| Crystal | Case | Functional | Remark | log10 γ at 300 °C, γ = reaction probability per gas-surface collision |
|---|---|---|---|---|
| the reaction Ti(N(CH3)2)3(Cp)* → Ti(CH3NCH2)(N(CH3)2)2(Cp)* + H* on Si-terminated C54-TiSi2(111) precovered with 17.6 Ti per nm² | 1.82 nm² cell | harmonic transition-state theory on optB88-vdW//rev-vdW-DF2 | the same calculation in rev-vdW-DF2 missed its lab check on clean surfaces' barriers; the program warned about an electronic state; may be too fast, as any rise to the separated fragments isn't counted | 0.0 |